According to RPBE, Ti solute at the (11-22)[1-100] STGB in hcp Ru (GB solute coverage = 1.06 atoms nm⁻²) (remark: the same calculation in r2SCAN missed its lab check) has a segregation energy from its most stable site in bulk Ru (negative if bound) (most stable site) of -0.28 eV. According to RPBE, H diffusion along the coincidence interface of Ru(0001) with Ti-terminated TiN(111) (matched at 16:13 surface cells, rotated by 13.9°, TiN strained by 0.3% and 0.3%) (remark: the same calculation in r2SCAN missed its lab check; an idealized interface) has a segregation energy from its most stable site in bulk Ru (negative if bound) of -0.47 eV.